{"compound": "amorphous oxide of Ga and Zn in the atomic ratio 1:1", "system": "Ga atom (bonded to 5 O; 3.40 Å from the defect) at an O vacancy (charge 0; the missing O was bonded to 1 Ga and 2 Zn; nearest metals Ga at 1.5 Å, Zn at 1.8 Å, Zn at 2.1 Å, Ga at 2.8 Å and Ga at 3.3 Å)", "method": "r²SCAN", "remark": "such values missed their lab check; a learned potential made the glass", "C_Q(⁷¹Ga) [MHz]": -11.7, "quadrupolar asymmetry parameter ηQ": 0.67}